DFT (LDA) predicts that Ba2ZrTiO6 (P4/mmm) has a computed smallest direct gap of 1.966 eV.